DFT results

1. Sc<sub>3</sub>Ni<sub>4</sub>Ge<sub>4</sub> in No. 71: r²SCAN mean Sc Bader volume 11.0 Å^3, mean Ni Bader volume 14.9 Å^3, mean Ge Bader volume 18.8 Å^3
2. Sc<sub>2</sub>ZrAgO in No. 123: r²SCAN EFG tensor eigenvalue V<sub>zz</sub> for Sc 1.72 ×10²¹ V/m², asymmetry parameter of the electric field gradient at Sc 0.11, Sc quadrupolar coupling constant C<sub>Q</sub> (absolute value) 9.16 MHz, highest nuclear quadrupole resonance frequency of scandium 1.96 MHz, EFG tensor eigenvalue V<sub>zz</sub> for Zr -1.81 ×10²¹ V/m², asymmetry parameter of the electric field gradient at Zr 0.00
3. Y3NS3 in P21/c: r²SCAN computed bandgap 2.61 eV
4. MgPd<sub>2</sub>Al<sub>9</sub> in No. 141: r²SCAN electronic DOS at the Fermi energy 0.25 per eV per atom
5. LiPu<sub>4</sub>F<sub>10</sub> in No. 2: r²SCAN net magnetic moment μ 1.53 μB per atom
6. HgGeSb2 in I-42d: r2SCAN+rVV10 mean Hg Bader volume 31.0 Å^3, mean Ge Bader volume 25.1 Å^3, mean Sb Bader volume 33.9 Å^3
7. Hf<sub>4</sub>Ni<sub>15</sub>Sn in No. 123: r²SCAN wavelength at the reflectance minimum 460 nm, reflectance at the dip 55 %
8. PbTaS<sub>2</sub> in No. 194: r²SCAN interband ε<sub>2</sub> at 0.5 eV 14, interband ε<sub>2</sub> at 0.75 eV 8.5, interband ε<sub>2</sub> at 1 eV 10, interband ε<sub>2</sub> at 1.25 eV 5.3, interband ε<sub>2</sub> at 1.5 eV 15, interband ε<sub>2</sub> at 2 eV 8.6
9. Ba<sub>4</sub>AlAs<sub>4</sub> in No. 137: r2SCAN+rVV10 CIELAB lightness 58, a* 0.00, yellowness (b*) -3, CIELAB chroma C* 3
10. CaFe<sub>3</sub>O<sub>5</sub> in No. 63: r2SCAN with spin–orbit coupling magnetic anisotropy constant K 0.24 MJ/m³, magnetic anisotropy energy (MAE) 0.048 meV per magnetic atom
11. CaYNb<sub>2</sub>O<sub>7</sub> in No. 74: r²SCAN ΔH<sub>f</sub> -3.24 eV atom⁻¹
12. (VO)2(SeO3)2·5H2O in C2/c: r2SCAN+U+rVV10 convex hull distance ΔE<sub>hull</sub> 0.0 meV atom⁻¹, mass per unit volume 2.95 g cm⁻³
13. monoclinic K₃Mg₂US₆ in C2/m: r²SCAN mean energy of the filled sulfur 3p states measured from the valence band edge -1.83 eV
14. Sr<sub>2</sub>RuN<sub>3</sub> in No. 15: r²SCAN volume per atom 16.0 Å3/atom
15. C<sub>8</sub>H<sub>8</sub>N<sub>6</sub>NiS<sub>2</sub> in No. 14: r2SCAN+rVV10 linear pressure coefficient of E<sub>g</sub> -20.7 meV/GPa, computed slope of E<sub>g</sub> versus the natural logarithm of volume 0.32 eV, computed V(∂E<sub>g</sub>^dir/∂V) -0.41 eV, logarithmic volume derivative of the magnetic moment 0.04, bulk modulus 15.5 GPa
16. Sr<sub>2</sub>RhRuO<sub>6</sub> in No. 148: r²SCAN electron effective mass 0.39 mₑ